Calculated properties

Crystal & Case & Functional & Remark & Result \\
\hline
gas-phase reaction W(NMe2)6 + H2O → W(NMe2)5(OH) + HNMe2 & - & r²SCAN-D4//PBE0-D3(BJ) & not checked against measurements; the barrier from the reactants' complex may be much higher & apparent enthalpy barrier of the single step at 298 K, relative to infinitely separated reactants 179.9 kJ mol⁻¹ \\
reaction RuO(cymene)* → RuO* + cymene* on Ru(10-15) & cymene: p-cymene & harmonic transition-state theory on optB88-vdW//rev-vdW-DF2 & the same calculation in rev-vdW-DF2 missed its lab check on barriers; a bond is so stretched that an adsorbate may be little more than its pieces; the path may not begin at the reactant's pose & 200 °C forward rate constant, log10(k/s⁻¹) 11.6; 300 °C forward rate constant, log10(k/s⁻¹) 11.9; 400 °C forward rate constant, log10(k/s⁻¹) 12.1 \\
EI fragmentation FeF(CO)$_4$ + e⁻ → [CO]⁺ + FeF(CO)$_3$ + 2e⁻ (gas phase) & - & PBE0-D3(BJ)//ωB97X-D3(BJ) & not checked against measurements; a ground state's spin is unsure & thermochemical threshold at 0 K 14.72 eV \\
electron ionization of gaseous BaBr with loss of a neutral bromine atom to leave Ba⁺ + 2e⁻ & - & ωB97M-V//ωB97X-D3(BJ) & not checked against measurements & thermochemical threshold at 0 K 9.11 eV \\
Sr$_4$Hf$_3$O$_{10}$ (Ruddlesden-Popper) & unstressed P21/c phase, ideal Ruddlesden-Popper setting with a ≤ b & PBEsol & not checked against measurements; the Ruddlesden-Popper cell can't hold tilts that may lower it & average inter-octahedral bond angle at the shared anions 157.7 degrees; maximum lattice angle deviation from 90° 0.3 degrees \\
OH adsorbed on amorphous InGaZnO4 with 6.9 OH per nm² & not dissociated, surface concentration 0.86E14 cm-2 & r²SCAN+rVV10 & one small patch, and a learned potential made the glass; the surface is metastable, as it has a lower form & adsorbate net charge from Bader analysis -0.67 e; adsorption-induced change in vacuum level, ΔE$_{vac}$ 0.06 eV; adsorbate spin magnetic moment from Hirshfeld partitioning (absolute value) 0.00 μ_B \\
gas-phase reaction SiMe3(NC4H8) + HF → SiMe2F(NC4H8) + CH4 & NC4H8: pyrrolidino & r²SCAN-D4//PBE0-D3(BJ) & - & enthalpy of reaction at 298 K -167.0 kJ mol⁻¹ \\
dissociative electron attachment to gas-phase TiOBr$_2$ yielding TiOBr⁻ + Br & - & ωB97M-V//ωB97X-D3(BJ) & not checked against measurements & thermochemical threshold at 0 K 2.13 eV \\